| compound | case | method | remark | length of the shortest cobalt–silicon bond [Å] | maximum Co–Si bond length [Å] | Co–Mo(ads) bond length [Å] |
|---|---|---|---|---|---|---|
| clean CoSi<sub>2</sub>(111) surface with Si–Co–Si trilayer termination | surface Co atom (bonded to 7 Si, and to Mo of the adsorbate; 0.7 Å below the adsorbate-free surface's top heavy atom) beside intact adsorbed MoCl5, coverage 0.91 per nm² | r²SCAN+rVV10 | at best metastable, as a reacted form is lower | 2.16 | 2.33 | 2.83 |